Computed values

With r²SCAN, we obtain for orthorhombic MoAl2 (Cmcm, no. 63) a heat of formation of -0.3 eV atom⁻¹.